First-principles data

Q: What does a fit to the RPA's screening (on r2SCAN's bands) give for Bi3NbO7 [#2]?
A: The inverse screening radius is 1.30 Å⁻¹.

Q: What does a fit to the RPA's screening (on r2SCAN's bands) give for Ag3Hg2In3Te8 [#81]?
A: The inverse screening radius is 1.12 Å⁻¹.

Task: estimate the a fit to the RPA's screening (on r2SCAN's bands) result for Na6Hf2O7 [#2].
Answer: inverse screening radius 1.32 Å⁻¹

Task: estimate the a fit to the RPA's screening (on r2SCAN's bands) result for Sr4Cu2O7 [#14].
Answer: inverse screening radius 1.33 Å⁻¹

Q: What does a fit to the RPA's screening (on r2SCAN's bands) give for CdZn2Te3 [#9]?
A: The inverse screening radius is 1.15 Å⁻¹.

Q: What does a fit to the RPA's screening (on r2SCAN's bands) give for CaZn2N2 [#164]?
A: The inverse screening radius is 1.41 Å⁻¹.

Task: estimate the a fit to the RPA's screening (on r2SCAN's bands) result for ZrSnO4 [#13].
Answer: inverse screening radius 1.44 Å⁻¹

Q: What does a fit to the RPA's screening (on r2SCAN's bands) give for MgHgSi2As4 [#82]?
A: The inverse screening radius is 1.18 Å⁻¹.

Task: estimate the a fit to the RPA's screening (on r2SCAN's bands) result for zinc-blende ZnSe.
Answer: inverse screening radius 1.23 Å⁻¹

Task: estimate the a fit to the RPA's screening (on r2SCAN's bands) result for Mg2ZnSe2S [#9].
Answer: inverse screening radius 1.18 Å⁻¹

Task: estimate the a fit to the RPA's screening (on r2SCAN's bands) result for BiGa2Al(BO3)4 [C2].
Answer: inverse screening radius 1.45 Å⁻¹

Q: What does a fit to the RPA's screening (on r2SCAN's bands) give for AgInSiS4 [#82]?
A: The inverse screening radius is 1.24 Å⁻¹.

Q: What does a fit to the RPA's screening (on r2SCAN's bands) give for Ag2InGaTe4 [I-4]?
A: The inverse screening radius is 1.15 Å⁻¹.

Q: What does a fit to the RPA's screening (on r2SCAN's bands) give for Cd3ZnS4 [#215]?
A: The inverse screening radius is 1.25 Å⁻¹.

Task: estimate the a fit to the RPA's screening (on r2SCAN's bands) result for Cu2In2Te3S [C2].
Answer: inverse screening radius 1.18 Å⁻¹

Q: What does a fit to the RPA's screening (on r2SCAN's bands) give for Ba2Ag2HfSe5 [#12]?
A: The inverse screening radius is 1.25 Å⁻¹.

Q: What does a fit to the RPA's screening (on r2SCAN's bands) give for ScGaO3 [#185]?
A: The inverse screening radius is 1.45 Å⁻¹.

Task: estimate the a fit to the RPA's screening (on r2SCAN's bands) result for barium triselenide (BaSe3) [#113].
Answer: inverse screening radius 1.22 Å⁻¹

Q: What does a fit to the RPA's screening (on r2SCAN's bands) give for Ca12Be17O29 [#216]?
A: The inverse screening radius is 1.37 Å⁻¹.

Q: What does a fit to the RPA's screening (on r2SCAN's bands) give for Cu2MgSiTe4 [#121]?
A: The inverse screening radius is 1.16 Å⁻¹.

Q: What does a fit to the RPA's screening (on r2SCAN's bands) give for CuCd2GaTe4 [#121]?
A: The inverse screening radius is 1.14 Å⁻¹.

Task: estimate the a fit to the RPA's screening (on r2SCAN's bands) result for AgAlSiTe4 [I-4].
Answer: inverse screening radius 1.16 Å⁻¹

Task: estimate the a fit to the RPA's screening (on r2SCAN's bands) result for tetragonal Na2ZnSnS4.
Answer: inverse screening radius 1.17 Å⁻¹

Q: What does a fit to the RPA's screening (on r2SCAN's bands) give for Cu2InBSe4 [#82]?
A: The inverse screening radius is 1.25 Å⁻¹.

Task: estimate the a fit to the RPA's screening (on r2SCAN's bands) result for RaGe7N10 [#7].
Answer: inverse screening radius 1.34 Å⁻¹

Task: estimate the a fit to the RPA's screening (on r2SCAN's bands) result for Ag2InGaTe2Se2 [#5].
Answer: inverse screening radius 1.17 Å⁻¹

Q: What does a fit to the RPA's screening (on r2SCAN's bands) give for BaLu2O4 [Pnma]?
A: The inverse screening radius is 1.44 Å⁻¹.

Task: estimate the a fit to the RPA's screening (on r2SCAN's bands) result for CsHS3 [#4].
Answer: inverse screening radius 1.20 Å⁻¹

Task: estimate the a fit to the RPA's screening (on r2SCAN's bands) result for pyrochlore lutetium pyrogermanate.
Answer: inverse screening radius 1.50 Å⁻¹

Task: estimate the a fit to the RPA's screening (on r2SCAN's bands) result for ErYAl2O6 [Pmc21].
Answer: inverse screening radius 1.49 Å⁻¹

Q: What does a fit to the RPA's screening (on r2SCAN's bands) give for scheelite SrWO4 [I41/a]?
A: The inverse screening radius is 1.40 Å⁻¹.

Task: estimate the a fit to the RPA's screening (on r2SCAN's bands) result for CaBi2O6 [#162].
Answer: inverse screening radius 1.35 Å⁻¹